Calculated properties

compound	space group	case	functional	remark	result
Mg2GeSiN4	Pc	-	rVV10	-	calculated energy gap 3.37 eV
Mo1 N3 Ta1 W1	P3m1	Va(W)^0 defect, 24-atom supercell, referenced to the pure elements	revTPSS	doubtful: it includes the strain energy of another functional's geometry	E_f -1.12 eV
Co1 Ge1 Ni1 Si1	Pmm2	(110) surface plane, d_slab = 8.9 Å	WC	doubtful: it includes the strain energy of another functional's geometry	surface energy σ 1.23 J/m²
Au3 Li1	Pm-3m	(111) surface plane, d_slab = 11.5 Å	DFT-LDA	doubtful	density of electronic states g(E) within roughly 0.2 eV on either side of the Fermi level 0.396 states/eV per atom
Ga3 In5 S4 Se2 Te2	P3m1	-	r2SCAN+D3(BJ)-ATM	-	electron effective mass m* 0.18 m₀
gamma-aluminium hydride	-	(010) surface plane, d_slab = 7.4 Å	DFT-LDA	-	valence band maximum below the vacuum level 6.93 eV
Al3 Ni2 Pt1	Cmmm	-	DFT (PBEsol)	-	a 4.120 Å; b-axis length 12.30 Å; length of lattice vector c 2.994 Å; calculated density 8.608 g/cc; mean nearest-neighbour (NN) spacing 2.500 Å; minimum nearest-neighbour distance 2.486 Å
delta′-NbN	P63/mmc	C substituting for N, 1 in 18	DFT (PBE)	-	density of electronic states g(E) within roughly 0.4 eV on either side of the Fermi level 0.244 states/eV per atom
Hf1 Si4 Ti1	F222	(110) surface plane, d_slab = 4.2 Å	DFT (PBEsol)	-	density of electronic states g(E) within roughly 0.2 eV on either side of the Fermi level 0.478 states/eV per atom
Mg3 S5 Se1 Zn3	P3m1	-	DFT (PBEsol)	-	a 3.919 Å; length of lattice vector c 19.30 Å
Al7 As6 P1	R3m	Al(As)^0 defect (site 4 of 6), simulation box of 56 atoms	DFT (PBE)	doubtful	cell spin magnetic moment 0.500 μ_B; largest atomic spin magnetic moment 0.062 μ_B
Mg1 O4 Si1 Zn1	Imma	Va(Mg)^0 defect, 28-atom supercell, referenced to the pure elements	DFT (PBEsol)	-	E_f 8.16 eV
Al2 As1 In2 N3	Pm	Si(As) defect, sublattice concentration 1/4	DFT (PBEsol)	doubtful	cell spin magnetic moment 0.267 μ_B; largest atomic spin magnetic moment 0.048 μ_B
As1 Na2 P1 Re2	P4mm	Va(Re)^0 defect, biaxially strained by +3% in the (001) plane, cell of 24 atoms	DFT (PBE)	-	average outward movement of the atoms coordinating the defect site -0.006 Å; maximum change in position of a host atom 0.192 Å
WMoS3Se	Cm	-	r2SCAN+rVV10	-	calculated maximum gap around the Fermi energy 0.869 eV; calculated electronic gap between occupied and empty levels 0.869 eV
Al1 Co1 Ni1 Ru1	F-43m	(110) surface plane, d_slab = 4.1 Å	DFT (r2SCAN)	-	workfunction 4.64 eV
Ge3 Si1	R-3m	biaxially strained by +1% in the (0001) plane ({111} in cubic notation)	DFT (PBE)	-	calculated electronic gap between occupied and empty levels 0.189 eV; calculated maximum gap around the Fermi energy 0.215 eV
Ge1 Ni4 Si3	Amm2	-	SCAN	-	density of electronic states g(E) within roughly 0.4 eV on either side of the Fermi level 0.289 states/eV per atom
Hf1 N2 Ti1	P4/mmm	(110) surface plane, d_slab = 6.5 Å	DFT (PBEsol)	-	density of electronic states g(E) within roughly 0.2 eV on either side of the Fermi level 0.427 states/eV per atom
C1 Hf1 N1 Nb1	R3m	-	rev-vdW-DF2	-	density of electronic states g(E) within roughly 0.4 eV on either side of the Fermi level 0.327 states/eV per atom
ZrSb	P213	(001) surface, 5.6 Å film	DFT (r2SCAN)	-	workfunction 4.47 eV
Mg2NiZnSn2	R3m	(11-20) surface, 8.7 Å film	DFT (PBEsol)	-	mean nearest-neighbour (NN) spacing 2.579 Å; slab thickness between the outermost nuclei 6.838 Å; minimum nearest-neighbour distance 2.478 Å
tin monocarbide	Pnnm	(001) surface plane, d_slab = 3.5 Å	DFT (PBE)	doubtful: it includes the strain energy of another functional's geometry	surface energy σ 0.40 J/m²
Ga1 In1 Se2	P3m1	2D sheet, 2 layers thick	HSE06@PBE	-	valence band maximum below the vacuum level 6.04 eV